Computed values

1. amorphous SiO2 with 4.1 OH per nm², band of the twist of CH2 bonded to two C (one mode per cell) at the reacting site after the step O-H* + O-Si(nPr)Cl2* → (O)2Si(nPr)Cl* + HCl (earlier: Si(nPr)Cl3 binds at O-H and loses Cl as HCl), 1.5 nm² cell: DFT (PBEsol) (remark: not checked against measurements; one small patch, and a learned potential made the glass; the product may have lower forms; rough, from few k-points) absolute IR intensity A per cell (E ∥ surface, both directions summed) 0.5 km/mol